First-principles data

r²SCAN with spin–orbit coupling predicts that electrons in ZrSnO4 (I-4m2) has a thermopower S with 1e+18 carriers/cm³ at 300 K of -404 μV/K, a thermopower S with 1e+19 carriers/cm³ at 300 K of -213 μV/K and a thermopower S with 1e+20 carriers/cm³ at 300 K of -69 μV/K.
HSE06 with spin–orbit coupling gives n-type conduction in wurtzite BP (P63mc, hexagonal) a thermopower S with 1e+18 carriers/cm³ at 300 K of -416 μV/K, a thermopower S with 1e+19 carriers/cm³ at 300 K of -224 μV/K, a thermopower S with 1e+20 carriers/cm³ at 300 K of -86 μV/K and a thermopower S with 1e+21 carriers/cm³ at 300 K of -43 μV/K.
r²SCAN with spin–orbit coupling predicts that p-type carriers in Ba2Bi2O5 (P4/mmm, tetragonal) (remark: The undoped crystal's own electrons and holes change the coefficient by 10 μV/K or more up to 10²⁰ per cm³ at 300 K, up to 10²⁰ at 600 K and up to 10²⁰ at 900 K, and the second set's often at heavier doping and lower temperature too. Those values, of which some even have their sign reversed, hang on the overlap, and on giving electrons and holes the same relaxation time. r2SCAN can close a real gap. HSE06 gives these bands no gap) has a thermopower S with 1e+18 carriers/cm³ at 300 K of -14 μV/K, a thermopower S with 1e+19 carriers/cm³ at 300 K of -13 μV/K, a thermopower S with 1e+20 carriers/cm³ at 300 K of -12 μV/K and a thermopower S with 1e+21 carriers/cm³ at 300 K of 11 μV/K.
r²SCAN with spin–orbit coupling predicts that holes in MgScO(BO3) (Pnma) has a thermopower S with 1e+18 carriers/cm³ at 300 K of 700 μV/K, a thermopower S with 1e+19 carriers/cm³ at 300 K of 502 μV/K, a thermopower S with 1e+20 carriers/cm³ at 300 K of 305 μV/K and a thermopower S with 1e+21 carriers/cm³ at 300 K of 117 μV/K.
r²SCAN with spin–orbit coupling predicts that n-type conduction in BaTiN2 (P4/nmm, tetragonal) (remark: The undoped crystal's own electrons and holes change the coefficient by 10 μV/K or more up to 10¹⁸ per cm³ at 900 K, and the second set's often at heavier doping and lower temperature too. Those values hang on the gap, and on giving electrons and holes the same relaxation time. r2SCAN usually makes a gap too narrow. HSE06 gives these bands a gap of 1.74 eV) has a thermopower S with 1e+18 carriers/cm³ at 300 K of -457 μV/K, a thermopower S with 1e+19 carriers/cm³ at 300 K of -259 μV/K and a thermopower S with 1e+20 carriers/cm³ at 300 K of -76 μV/K.
HSE06 with spin–orbit coupling gives p-type carriers in Ca4LaO(BO3)3 (Cm, monoclinic) a thermopower S with 1e+18 carriers/cm³ at 300 K of 598 μV/K, a thermopower S with 1e+19 carriers/cm³ at 300 K of 400 μV/K, a thermopower S with 1e+20 carriers/cm³ at 300 K of 210 μV/K and a thermopower S with 1e+21 carriers/cm³ at 300 K of 66 μV/K.
HSE06 with spin–orbit coupling gives n-type conduction in CaBiO3 (R3, rhombohedral) a thermopower S with 1e+18 carriers/cm³ at 300 K of -644 μV/K, a thermopower S with 1e+19 carriers/cm³ at 300 K of -447 μV/K, a thermopower S with 1e+20 carriers/cm³ at 300 K of -257 μV/K and a thermopower S with 1e+21 carriers/cm³ at 300 K of -121 μV/K.
HSE06 with spin–orbit coupling gives p-type carriers in Y4N2Te2Se (C2/m, monoclinic) a thermopower S with 1e+18 carriers/cm³ at 300 K of 485 μV/K, a thermopower S with 1e+19 carriers/cm³ at 300 K of 290 μV/K, a thermopower S with 1e+20 carriers/cm³ at 300 K of 122 μV/K and a thermopower S with 1e+21 carriers/cm³ at 300 K of 24 μV/K.
HSE06 with spin–orbit coupling predicts that holes in Ag3ZrF7 (Cm) (remark: The holes are so heavy that they may hop rather than move in bands, which the calculation assumes) has a thermopower S with 1e+18 carriers/cm³ at 300 K of 813 μV/K, a thermopower S with 1e+19 carriers/cm³ at 300 K of 615 μV/K, a thermopower S with 1e+20 carriers/cm³ at 300 K of 416 μV/K and a thermopower S with 1e+21 carriers/cm³ at 300 K of 218 μV/K.
HSE06 with spin–orbit coupling gives n-type conduction in LiBr·H2O (Cmcm, orthorhombic) a thermopower S with 1e+18 carriers/cm³ at 300 K of -372 μV/K, a thermopower S with 1e+19 carriers/cm³ at 300 K of -185 μV/K and a thermopower S with 1e+20 carriers/cm³ at 300 K of -55 μV/K.
r²SCAN with spin–orbit coupling gives n-type conduction in Ca2AlF7 (Pnma, orthorhombic) a thermopower S with 1e+18 carriers/cm³ at 300 K of -430 μV/K, a thermopower S with 1e+19 carriers/cm³ at 300 K of -237 μV/K and a thermopower S with 1e+20 carriers/cm³ at 300 K of -82 μV/K.
r²SCAN with spin–orbit coupling gives n-type conduction in SrZrWO6 (P-31c, trigonal) (remark: The electrons are so heavy that they may hop rather than move in bands, which the calculation assumes) a thermopower S with 1e+18 carriers/cm³ at 300 K of -689 μV/K, a thermopower S with 1e+19 carriers/cm³ at 300 K of -492 μV/K, a thermopower S with 1e+20 carriers/cm³ at 300 K of -300 μV/K and a thermopower S with 1e+21 carriers/cm³ at 300 K of -134 μV/K.
HSE06 with spin–orbit coupling predicts that p-type carriers in C6H4AgN5 (P-1, triclinic) has a thermopower S with 1e+18 carriers/cm³ at 300 K of 688 μV/K, a thermopower S with 1e+19 carriers/cm³ at 300 K of 490 μV/K, a thermopower S with 1e+20 carriers/cm³ at 300 K of 293 μV/K and a thermopower S with 1e+21 carriers/cm³ at 300 K of 112 μV/K.
HSE06 predicts that n-type conduction in double perovskite Ba2DySbO6 has a thermopower S with 1e+18 carriers/cm³ at 300 K of -367 μV/K, a thermopower S with 1e+19 carriers/cm³ at 300 K of -180 μV/K and a thermopower S with 1e+20 carriers/cm³ at 300 K of -53 μV/K.
HSE06 with spin–orbit coupling gives n-type conduction in Na2C6O4Br2·4H2O (P-1, triclinic) (remark: The electrons are so heavy that they may hop rather than move in bands, which the calculation assumes) a thermopower S with 1e+18 carriers/cm³ at 300 K of -699 μV/K, a thermopower S with 1e+19 carriers/cm³ at 300 K of -500 μV/K, a thermopower S with 1e+20 carriers/cm³ at 300 K of -301 μV/K and a thermopower S with 1e+21 carriers/cm³ at 300 K of -95 μV/K.
HSE06 with spin–orbit coupling predicts that n-type conduction in Li3VO4·6H2O (R3, rhombohedral) (remark: The electrons are so heavy that they may hop rather than move in bands, which the calculation assumes) has a thermopower S with 1e+18 carriers/cm³ at 300 K of -794 μV/K, a thermopower S with 1e+19 carriers/cm³ at 300 K of -595 μV/K, a thermopower S with 1e+20 carriers/cm³ at 300 K of -397 μV/K and a thermopower S with 1e+21 carriers/cm³ at 300 K of -198 μV/K.
r²SCAN with spin–orbit coupling gives electrons in Ba3In(BO3)3 (R-3) a thermopower S with 1e+18 carriers/cm³ at 300 K of -438 μV/K, a thermopower S with 1e+19 carriers/cm³ at 300 K of -245 μV/K, a thermopower S with 1e+20 carriers/cm³ at 300 K of -87 μV/K and a thermopower S with 1e+21 carriers/cm³ at 300 K of -15 μV/K.
HSE06 with spin–orbit coupling gives n-type conduction in AlSiS (R-3m, rhombohedral) a thermopower S with 1e+18 carriers/cm³ at 300 K of -550 μV/K, a thermopower S with 1e+19 carriers/cm³ at 300 K of -352 μV/K, a thermopower S with 1e+20 carriers/cm³ at 300 K of -164 μV/K and a thermopower S with 1e+21 carriers/cm³ at 300 K of -38 μV/K.
r²SCAN with spin–orbit coupling gives p-type carriers in SrBi6V4O20 (P-1, triclinic) a thermopower S with 1e+18 carriers/cm³ at 300 K of 687 μV/K, a thermopower S with 1e+19 carriers/cm³ at 300 K of 488 μV/K, a thermopower S with 1e+20 carriers/cm³ at 300 K of 290 μV/K and a thermopower S with 1e+21 carriers/cm³ at 300 K of 86 μV/K.
r²SCAN with spin–orbit coupling gives holes in Sr2H3I (P-3m1) a thermopower S with 1e+18 carriers/cm³ at 300 K of 447 μV/K, a thermopower S with 1e+19 carriers/cm³ at 300 K of 255 μV/K and a thermopower S with 1e+20 carriers/cm³ at 300 K of 96 μV/K.
r²SCAN with spin–orbit coupling predicts that p-type carriers in BiMg2VO6 (Cmcm, orthorhombic) has a thermopower S with 1e+18 carriers/cm³ at 300 K of 680 μV/K, a thermopower S with 1e+19 carriers/cm³ at 300 K of 482 μV/K, a thermopower S with 1e+20 carriers/cm³ at 300 K of 286 μV/K and a thermopower S with 1e+21 carriers/cm³ at 300 K of 99 μV/K.
HSE06 with spin–orbit coupling predicts that n-type conduction in 4H-ZnS has a thermopower S with 1e+18 carriers/cm³ at 300 K of -290 μV/K and a thermopower S with 1e+20 carriers/cm³ at 300 K of -32 μV/K.
r²SCAN with spin–orbit coupling gives n-type conduction in YOF (P21/c, monoclinic) a thermopower S with 1e+18 carriers/cm³ at 300 K of -416 μV/K, a thermopower S with 1e+19 carriers/cm³ at 300 K of -224 μV/K, a thermopower S with 1e+20 carriers/cm³ at 300 K of -76 μV/K and a thermopower S with 1e+21 carriers/cm³ at 300 K of -39 μV/K.
r²SCAN with spin–orbit coupling predicts that n-type conduction in Cu2HgSnS4 (Pmn21, orthorhombic) (remark: The undoped crystal's own electrons and holes change the coefficient by 10 μV/K or more up to 10¹⁸ per cm³ at 300 K, up to 10¹⁹ at 600 K and up to 10¹⁹ at 900 K, and the second set's often at heavier doping and lower temperature too. Those values hang on the gap, and on giving electrons and holes the same relaxation time. r2SCAN usually makes a gap too narrow. HSE06 gives these bands a gap of 0.74 eV) has a thermopower S with 1e+18 carriers/cm³ at 300 K of -90 μV/K and a thermopower S with 1e+19 carriers/cm³ at 300 K of -59 μV/K.
HSE06 with spin–orbit coupling predicts that p-type carriers in YP7 (P21/c, monoclinic) has a thermopower S with 1e+18 carriers/cm³ at 300 K of 578 μV/K, a thermopower S with 1e+19 carriers/cm³ at 300 K of 381 μV/K, a thermopower S with 1e+20 carriers/cm³ at 300 K of 189 μV/K and a thermopower S with 1e+21 carriers/cm³ at 300 K of 42 μV/K.
HSE06 with spin–orbit coupling predicts that p-type carriers in CuPS3 (P42/mnm, tetragonal) has a thermopower S with 1e+18 carriers/cm³ at 300 K of 654 μV/K, a thermopower S with 1e+19 carriers/cm³ at 300 K of 456 μV/K, a thermopower S with 1e+20 carriers/cm³ at 300 K of 263 μV/K and a thermopower S with 1e+21 carriers/cm³ at 300 K of 100 μV/K.
HSE06 with spin–orbit coupling gives electrons in Mg2CdZn2Te5 (I-4m2) a thermopower S with 1e+18 carriers/cm³ at 300 K of -251 μV/K, a thermopower S with 1e+19 carriers/cm³ at 300 K of -92 μV/K and a thermopower S with 1e+20 carriers/cm³ at 300 K of -23 μV/K.
HSE06 with spin–orbit coupling gives p-type carriers in AcBr3 (P63/m, hexagonal) a thermopower S with 1e+18 carriers/cm³ at 300 K of 614 μV/K, a thermopower S with 1e+19 carriers/cm³ at 300 K of 416 μV/K, a thermopower S with 1e+20 carriers/cm³ at 300 K of 225 μV/K and a thermopower S with 1e+21 carriers/cm³ at 300 K of 75 μV/K.
HSE06 with spin–orbit coupling predicts that p-type carriers in IrSiS (P21/c, monoclinic) has a thermopower S with 1e+18 carriers/cm³ at 300 K of 448 μV/K, a thermopower S with 1e+19 carriers/cm³ at 300 K of 262 μV/K, a thermopower S with 1e+20 carriers/cm³ at 300 K of 140 μV/K and a thermopower S with 1e+21 carriers/cm³ at 300 K of 67 μV/K.
r²SCAN with spin–orbit coupling predicts that n-type conduction in HgZnSeS (R3m, rhombohedral) (remark: The undoped crystal's own electrons and holes change the coefficient by 10 μV/K or more up to 10¹⁸ per cm³ at 900 K, and the second set's often at heavier doping and lower temperature too. Those values hang on the gap, and on giving electrons and holes the same relaxation time. r2SCAN usually makes a gap too narrow. HSE06 gives these bands a gap of 1.18 eV) has a thermopower S with 1e+18 carriers/cm³ at 300 K of -178 μV/K and a thermopower S with 1e+19 carriers/cm³ at 300 K of -58 μV/K.
HSE06 with spin–orbit coupling gives n-type conduction in Mg3MoO6 (R3, rhombohedral) a thermopower S with 1e+18 carriers/cm³ at 300 K of -726 μV/K, a thermopower S with 1e+19 carriers/cm³ at 300 K of -528 μV/K, a thermopower S with 1e+20 carriers/cm³ at 300 K of -331 μV/K and a thermopower S with 1e+21 carriers/cm³ at 300 K of -152 μV/K.
HSE06 with spin–orbit coupling predicts that n-type conduction in ZnP4 (P41212, tetragonal) has a thermopower S with 1e+18 carriers/cm³ at 300 K of -611 μV/K, a thermopower S with 1e+19 carriers/cm³ at 300 K of -413 μV/K, a thermopower S with 1e+20 carriers/cm³ at 300 K of -223 μV/K and a thermopower S with 1e+21 carriers/cm³ at 300 K of -79 μV/K.